Simulation summary

When LiAg2TaSe4 (I-4) is calculated with PBEsol (remark: doubtful), the electron effective mass m* is 0.78 m0. We ran mBJ on KRbC2O2 (#63) (uniaxial [010] strain of +3%) (remark: doubtful) and found that its harmonic average of the effective mass of holes over crystal directions is 4.342 m0.